Calculated properties

1. paraguanajuatite (Bi2Se3), point defect H_i, optimal growth conditions for doping, H at -0.71 eV on a chemical-potential scale where the pure element is 0: r2SCAN+rVV10 with HSE06 band edges + a hydrogenic model with r2SCAN's band mass (remark: a lower state may be missing; not checked against measurements) formation energy E_f of the defect with charge 0 for a Fermi level at the top of the valence band 1.52 eV
2. PbZrO3 [Pbam], interstitial C, in the growth that favours it most, with chemical potentials relative to the elements of -0.09 eV for C: r2SCAN with HSE06 band edges (remark: a lower state may be missing; not checked against measurements) formation energy E_f of the defect with charge -2 for a Fermi level at the top of the valence band 9.37 eV, midgap formation energy 2.26 eV
3. B-Ta2O5 [C2/c], point defect Pt_Ta, at the chemical-potential limit giving the lowest formation energy, Δμ(Pt) = 0 eV, Δμ(Ta) = -8.07 eV (elemental references): r2SCAN with HSE06 band edges (remark: not checked against measurements) formation energy E_f of the defect with charge -4 for a Fermi level at the top of the valence band 15.59 eV
4. orthorhombic ZrO2 [Pca21], point defect Si_i, optimal growth conditions for doping, Si at -0.07 eV on a chemical-potential scale where the pure element is 0: r2SCAN with HSE06 band edges (remark: a lower state may be missing; not checked against measurements) formation energy E_f of the defect with charge -1 for a Fermi level at the top of the valence band 10.67 eV, formation energy E_f of the defect with charge -2 for a Fermi level at the top of the valence band 15.56 eV
5. rock-salt PbSe [Fm-3m], point defect Na_Pb, at the chemical-potential limit giving the lowest formation energy, Δμ(Na) = -1.78 eV, Δμ(Pb) = -1.14 eV (elemental references): r2SCAN+rVV10 with HSE06 band edges + a hydrogenic model with r2SCAN's band mass (remark: not checked against measurements) formation energy E_f of the defect with charge 0 for a Fermi level at the top of the valence band -0.13 eV
6. cubic Mg3CdTe4 [P-43m], point defect Ti_i, chemically ordered alloy, growth conditions giving the lowest formation energy, Δμ(Ti) = -0.69 eV with respect to elemental Ti: r2SCAN+rVV10 with HSE06 band edges (remark: a lower state may be missing; the defect may not keep this charge in a larger cell; an unsure finite-size correction; not checked against measurements) formation energy E_f of the defect with charge +4 for a Fermi level at the top of the valence band -0.84 eV
7. As2Se3 [C2/m], Ir on As's site, on the 4i site with 6 Se neighbours at a mean 2.68 Å, in the growth that favours it most, with chemical potentials relative to the elements of -1.58 eV for Ir and -0.31 eV for As: r2SCAN+rVV10 with HSE06 band edges (remark: the defect may not keep this charge in a larger cell; not checked against measurements) formation energy E_f of the defect with charge +2 for a Fermi level at the top of the valence band 0.66 eV
8. rhombohedral LaAlO3 [R-3c], interstitial Mo, with the pure elements as reservoirs: HSE06 (remark: a lower state may be missing; the guest may have taken a host atom's site; a hybrid suits this metal reservoir poorly; not checked against measurements) formation energy E_f of the defect with charge +5 for a Fermi level at the top of the valence band -4.30 eV, formation energy E_f of the defect with charge +4 for a Fermi level at the top of the valence band -2.29 eV
9. stibnite Sb2S3 [Pnma], As on S's site, on the 4c site with 3 Sb neighbours at a mean 2.72 Å, in the growth that favours it most, with chemical potentials relative to the elements of -0.06 eV for As and -0.53 eV for S: r2SCAN+rVV10 with HSE06 band edges (remark: not checked against measurements) formation energy E_f of the defect with charge +4 for a Fermi level at the top of the valence band -1.46 eV, formation energy E_f of the defect with charge +3 for a Fermi level at the top of the valence band -0.72 eV, formation energy E_f of the defect with charge +2 for a Fermi level at the top of the valence band 0.45 eV, formation energy E_f of the defect with charge +1 for a Fermi level at the top of the valence band 0.55 eV, formation energy E_f of the defect with charge 0 for a Fermi level at the top of the valence band 1.42 eV, formation energy E_f of the defect with charge -1 for a Fermi level at the top of the valence band 1.63 eV
10. fluorite CaF2, point defect Ag_i, Δμ_i = 0 for all elements, relative to the elemental phases: HSE06 (remark: a lower state may be missing; the guest may have taken a host atom's site; not checked against measurements) formation energy E_f of the defect with charge -1 for a Fermi level at the top of the valence band 13.52 eV
11. zinc-blende AlP [F-43m], Mn on Al's site, in the growth that favours it most, with chemical potentials relative to the elements of -0.71 eV for Mn and -0.98 eV for Al: r2SCAN with HSE06 band edges (remark: the defect may not keep this charge in a larger cell; not checked against measurements) formation energy E_f of the defect with charge -2 for a Fermi level at the top of the valence band 5.43 eV
12. α-AlF3 [R-3c], Se on F's site, in the growth that favours it most, with chemical potentials relative to the elements of 0 eV for Se and -4.33 eV for F: r2SCAN with HSE06 band edges (remark: not checked against measurements) formation energy E_f of the defect with charge +1 for a Fermi level at the top of the valence band -0.77 eV, formation energy E_f of the defect with charge 0 for a Fermi level at the top of the valence band 3.54 eV, formation energy E_f of the defect with charge -1 for a Fermi level at the top of the valence band 10.33 eV, midgap formation energy 3.54 eV